{"formula": "SnTe", "sg": "Pnma, #62", "case": "T = 300 K", "xc": "r2SCAN+rVV10", "lattice thermal conductivity within one 100 nm grain (a) [W/(m K)]": 0.54, "lattice thermal conductivity within one 100 nm grain (b) [W/(m K)]": 1.8, "lattice thermal conductivity within one 100 nm grain (c) [W/(m K)]": 1.2}
{"formula": "RhSi3P3", "sg": "P21", "case": "electrons", "xc": "HSE06 + SOC", "Seebeck coefficient at 600 K (doping 1e+18 per cm³) [μV/K]": -662, "Seebeck coefficient at 600 K (doping 1e+19 per cm³) [μV/K]": -464, "Seebeck coefficient at 600 K (doping 1e+20 per cm³) [μV/K]": -271, "Seebeck coefficient at 600 K (doping 1e+21 per cm³) [μV/K]": -102}
{"formula": "CsSCN", "sg": "Pnma, #62", "case": "free holes", "xc": "HSE06 + SOC", "Seebeck coefficient at 900 K (doping 1e+18 per cm³) [μV/K]": 828, "Seebeck coefficient at 900 K (doping 1e+19 per cm³) [μV/K]": 630, "Seebeck coefficient at 900 K (doping 1e+20 per cm³) [μV/K]": 431, "Seebeck coefficient at 900 K (doping 1e+21 per cm³) [μV/K]": 230}
{"formula": "Zn₃BeSe₄", "sg": "P-43m, #215", "xc": "r2SCAN", "remark": "without LO-TO splitting", "top optical phonon [cm-1]": 446}